DFT results

compound & space group & case & theory & result \\
\hline
Cd4Te2SSe & Cm & - & PBEsol & hole conductivity effective mass (directional harmonic mean) 0.173 mₑ \\
In3Ga2As5 & C2 & +1.2% biaxial strain in the (100) plane & PBEsol & average volume per atom 26.2 Å³/atom \\